Simulation summary

1. Y9In3N2 [P-3m1]: DFT (r2SCAN) bulk modulus B 72 GPa